Simulation summary

DD-RSH-CAM gives Rh on B's site in BN in F-43m a nearest-neighbour distance d$_{NN}$ of Rh (neighbour: N), charge +2 of 1.81 angstrom, an off-center distance of the Rh dopant, charge state +2 of 0.03 angstrom, a nearest-neighbour distance d$_{NN}$ of Rh (neighbour: N), charge +1 of 1.84 angstrom, an off-center distance of the Rh dopant, charge state +1 of 0.09 angstrom, a nearest-neighbour distance d$_{NN}$ of Rh (neighbour: N), charge 0 of 1.86 angstrom and an off-center distance of the Rh dopant, charge state 0 of 0.01 angstrom.